Crystal & Case & Theory & Remark & Result \\
\hline
AlI2 adsorbed on Al/Sc-terminated Al3Sc(111) & - & r2SCAN+rVV10//rev-vdW-DF2 & the same calculation in rev-vdW-DF2 missed its lab check & ΔE$_{f}$ (vs. Al(s), HI(g), H$_{2}$(g)) -3.46 eV \\
atomic H adsorbed on Ru(0001) precovered with 1.3 dmpd per nm² & 1.59 nm² cell, dmpd: 2,4-dimethylpentadienyl & optB88-vdW//rev-vdW-DF2 & the same calculation in rev-vdW-DF2 missed its lab check on clean surfaces & formation energy referenced to gas-phase H$_{2}$ -0.50 eV \\
rhodium complex Rh(cyclo-CCHCHCHCH)(CH$_{2}$CHCHCH$_{2}$) adsorbed on the (211) face of Rh & - & optB88-vdW//rev-vdW-DF2 & the same calculation in rev-vdW-DF2 missed its lab check & ΔE$_{f}$ (vs. Rh(s), CH$_{4}$(g), H$_{2}$(g)) 6.76 eV \\
CH3NH adsorbed on Si-terminated TaSi2(10-12) & - & optB88-vdW//rev-vdW-DF2 & the same calculation in rev-vdW-DF2 missed its lab check & formation energy (gas-phase references: CH$_{4}$, NH$_{3}$, H$_{2}$) -0.42 eV \\
MoO(PhMe) adsorbed on Mo(110) & - & r2SCAN+rVV10//rev-vdW-DF2 & the same calculation in rev-vdW-DF2 missed its lab check & ΔE$_{f}$ [Mo(s), CH$_{4}$(g), H$_{2}$O(g), H$_{2}$(g) reference] 4.38 eV \\
surface-bound Al(CH$_{3}$)$_{3}$Cl on aluminum-terminated Al$_{3}$Ti(110) & - & r2SCAN+rVV10//rev-vdW-DF2 & the same calculation in rev-vdW-DF2 missed its lab check & ΔE$_{f}$ [Al(s), CH$_{4}$(g), HCl(g), H$_{2}$(g) reference] -0.05 eV \\
atomic Ir adsorbed on Si-terminated IrSi(011) (axes b < a < c) & - & r2SCAN+rVV10//rev-vdW-DF2 & the same calculation in rev-vdW-DF2 missed its lab check & formation energy with solid elemental Ir as reference 1.33 eV \\
CHCHC on Ni/Si-terminated NiSi(111) & - & RPBE//rev-vdW-DF2 & the same calculation in rev-vdW-DF2 missed its lab check & E$_{f}$ (vs. CH$_{4}$(g), H$_{2}$(g)) 4.32 eV \\
interstitial F in amorphous In-Ga-O with an In/Ga atomic ratio of 1/2 & averaged across sites, E$_{F}$ at the CBM, relative to half the F$_{2}$ energy & HISS & a learned potential made the glass; not checked against measurements & defect formation energy E^f[X^q] for q = -1 -3.83 eV \\
low-density a-InGaZnO$_{4}$ (5.53 g/cm³) with interstitial O & at a site where it rests at charge 0 as a peroxide ion, with O bonded to Zn at 1.89 Å, In at 2.10 Å, and O bonded to Ga at 1.88 Å, Zn at 2.13 Å, Fermi level at the conduction band minimum, against ½O2 & HISS & a learned potential made the glass; not checked against measurements, and a related check on crystals missed; a single hole may be bound too weakly; one site in one model; includes a lasting rearrangement of the glass & defect formation energy E^f[X^q] for q = -1 0.05 eV \\
CH3C(C)CH adsorbed on W(110) & - & r2SCAN+rVV10//rev-vdW-DF2 & the same calculation in rev-vdW-DF2 missed its lab check & E$_{f}$ (vs. CH$_{4}$(g), H$_{2}$(g)) 2.39 eV \\
CH3C(CH2)N adsorbed on Al/Ni-terminated NiAl(110) & - & r2SCAN+rVV10//rev-vdW-DF2 & the same calculation in rev-vdW-DF2 missed its lab check & formation energy (gas-phase references: CH$_{4}$, NH$_{3}$, H$_{2}$) 2.99 eV \\
peroxide O-O bond arising from self-trapping of holes (net charge +2) in amorphous In-Ga-Zn-O with [In]:[Ga]:[Zn] = 1:2:1 & on atoms within a few Å of an O site at the top of the valence band, originally bonded to Ga at 1.78 Å, Zn at 1.96 Å, In at 2.02 Å, Fermi level at the conduction band minimum, against the perfect film & HSE & a learned potential made the glass; not checked against measurements, and a related check on crystals missed; one site in one model; includes a lasting rearrangement of the glass & defect formation energy E^f[X^q] for q = +2 3.38 eV \\
F interstitial in amorphous In-Ga-Zn-O (In:Ga:Zn = 3:1:2) & site where it relaxes to a fluoride ion in charge state -1, F coordinated to two In atoms at 2.17 and 2.26 Å, E$_{F}$ at the CBM, relative to ½F$_{2}$ & HSE06 (relaxed in HSE06) & a learned potential made the glass; not checked against measurements; one site in one model; the glass itself moved as HSE06 relaxed it & defect formation energy E^f[X^q] for q = -1 -3.62 eV \\
adsorbed SiHCH$_{3}$ on Cu(111) & - & RPBE//rev-vdW-DF2 & the same calculation in rev-vdW-DF2 missed its lab check & formation energy (gas-phase references: CH$_{4}$, SiH$_{4}$, H$_{2}$) 0.54 eV \\
Cl interstitial in amorphous In-Ga-Zn-O (In:Ga:Zn = 2:2:1) & averaged across sites, E$_{F}$ at the CBM, relative to half the Cl$_{2}$ energy & HSE06 (relaxed in HSE06) & a learned potential made the glass; not checked against measurements & defect formation energy E^f[X^q] for q = -1 -0.61 eV \\